Computed values

## free-standing ZrO2 slab (parent phase: cubic Fm-3m, orientation: (111), cation layers: 5), with 4 adsorbed H2O per face in a 45 Å² surface unit cell
one-shot HSE06 on r²SCAN+rVV10 orbitals and geometries results
remark: not checked against measurements; the film left that phase as it relaxed, and what it became depends on the search; sensitive to the arrangement of H; the k-mesh can miss a band edge
E_vac − E_VBM averaged over both surfaces: 6.75 eV
electron affinity χ (two-surface average): 0.93 eV
calculated VBM–CBM gap (counting any surface states): 5.82 eV

## a free-standing (010) film of 12 cation layers cut from polar orthorhombic (Pca21) HfO2, polar axis c, bare
one-shot HSE06 on r²SCAN+rVV10 orbitals and geometries results
remark: not checked against measurements; the k-mesh can miss a band edge
E_vac − E_VBM averaged over both surfaces: 8.18 eV
electron affinity χ (two-surface average): 2.67 eV
calculated VBM–CBM gap (counting any surface states): 5.51 eV

## freestanding (100)-oriented tetragonal Hf0.5Zr0.5O2 (P42/nmc) thin film with a thickness of 8 cation layers, indexed with a = 3.6 Å, b = 3.6 Å, c = 5.2 Å, alternating Hf/Zr layers, no adsorbates
r²SCAN+rVV10 results
remark: not checked against measurements; the film left that phase as it relaxed, and what it became depends on the search; the k-mesh can miss a band edge
E_vac − E_VBM averaged over both surfaces: 5.97 eV
electron affinity χ (two-surface average): 1.93 eV
calculated VBM–CBM gap (counting any surface states): 4.04 eV